Calculations on tetragonal TaP (I41md, no. 109) (+0.8% isotropic strain within the (001) plane) with LDA yield an energy difference ΔE with respect to the unstrained lattice of 2.637 meV atom⁻¹ and an average in-plane stress (tensile positive) of 3.331 GPa.
With PET-OMat-S (machine-learned potential), we obtain for rock-salt TaC (Fm-3m, no. 225) (biaxially strained by -1.5% in the (110) plane, cell otherwise fixed) an energy difference ΔE with respect to the unstrained lattice of 12.79 meV atom⁻¹ and an average in-plane stress (tensile positive) of -12.72 GPa.
Calculations on monoclinic Ca6S5Se (C2/m, no. 12) (-3% uniaxial deformation along [100]) with r2SCAN yield an energy difference ΔE with respect to the unstrained lattice of 6.380 meV atom⁻¹ and a σ (uniaxial, tension positive) of -2.867 GPa.
Calculations on Be4Te3Se (Amm2) (+3% biaxial strain in the (010) plane, other dimensions held) with AM05 yield an energy difference ΔE with respect to the unstrained lattice of 15.46 meV atom⁻¹ and an average in-plane stress (tensile positive) of 3.593 GPa.
Calculations on rhombohedral AuSiAs (R3m, no. 160) (under uniaxial strain of +3% in the [11-20] direction, other dimensions fixed) with optB88-vdW yield an energy difference ΔE with respect to the unstrained lattice of 6.055 meV atom⁻¹ and a σ (uniaxial, tension positive) of 2.674 GPa.
With PET-OMat-S (machine-learned potential), we obtain for AgAlO2 (P63/mmc) (+1.12% shear strain between [11-20] and [0001]) an energy difference ΔE with respect to the unstrained lattice of 0.097 meV atom⁻¹ and a shear stress of 0.265 GPa.
With r2SCAN, we obtain for InGa2AlAs4 (Pmm2) (+1.6% biaxial strain in the (100) plane) an energy difference ΔE with respect to the unstrained lattice of 5.619 meV atom⁻¹ and an average in-plane stress (tensile positive) of 2.289 GPa.
With rVV10, we obtain for monoclinic InAlGa2TeSe3 (Cm, no. 8) (+0.8% isotropic strain within the (100) plane) an energy difference ΔE with respect to the unstrained lattice of 0.891 meV atom⁻¹ and an average in-plane stress (tensile positive) of 0.616 GPa.
Calculations on tetragonal Sr2MnSnO6 (I4/m, no. 87) (-2.4% isotropic strain within the (001) plane) with PET-OMat-S (machine-learned potential) yield an energy difference ΔE with respect to the unstrained lattice of 12.84 meV atom⁻¹ and an average in-plane stress (tensile positive) of -6.983 GPa.
Calculations on trigonal InAl2NAs2 (P3m1, no. 156) (+3% isotropic strain within the (0001) plane) with PBEsol+D3(BJ) yield an energy difference ΔE with respect to the unstrained lattice of 18.41 meV atom⁻¹ and an average in-plane stress (tensile positive) of 4.828 GPa.
Calculations on Ge-III ([110]–[001] shear strain: +1.12%) with PET-OMat-S (machine-learned potential) yield an energy difference ΔE with respect to the unstrained lattice of 0.340 meV atom⁻¹ and a shear stress of 0.448 GPa.
Calculations on Mg3SSe2 (Immm) (-2% biaxial strain in the (001) plane) with r²SCAN+rVV10 yield an energy difference ΔE with respect to the unstrained lattice of 8.081 meV atom⁻¹ and an average in-plane stress (tensile positive) of -3.413 GPa.
Calculations on tetragonal InGaN2 (I-42d, no. 122) (biaxially strained by +1% in the (001) plane, cell otherwise fixed) with r2SCAN yield an energy difference ΔE with respect to the unstrained lattice of 2.717 meV atom⁻¹ and an average in-plane stress (tensile positive) of 3.487 GPa.
Calculations on rhombohedral HfS2 (R-3m, no. 166) (-0.5% uniaxial deformation along [0001]) with r²SCAN+D3(BJ) yield an energy difference ΔE with respect to the unstrained lattice of 0.101 meV atom⁻¹ and a σ (uniaxial, tension positive) of -0.175 GPa.
With r2SCAN, we obtain for tetragonal B2AsSb (P-4m2, no. 115) (-1.5% uniaxial deformation along [001]) an energy difference ΔE with respect to the unstrained lattice of 2.407 meV atom⁻¹ and a σ (uniaxial, tension positive) of -3.173 GPa.
Calculations on tetragonal Rb2TeO2F4 (I4/m, no. 87) (-2.4% uniaxial deformation along [001]) with r2SCAN yield an energy difference ΔE with respect to the unstrained lattice of 0.471 meV atom⁻¹ and a σ (uniaxial, tension positive) of -0.307 GPa.